formula & symmetry & case & functional & remark & result \\
\hline
Ge3Si & P-4m2 & +3% shear strain between [100] and [001] & GGA-PBEsol & - & ⟨d$_{NN}$⟩ 2.412 Å; minimum distance from Ge to its nearest neighbors 2.399 Å; maximum first-shell Ge–neighbour separation r$_{max}$ 2.469 Å \\
BaFe$_{2}$TiO$_{6}$ & R3, No. 146 & - & PET-OMat-S (machine-learned potential) & without LO-TO splitting & highest optical phonon frequency at Γ 657 cm-1 \\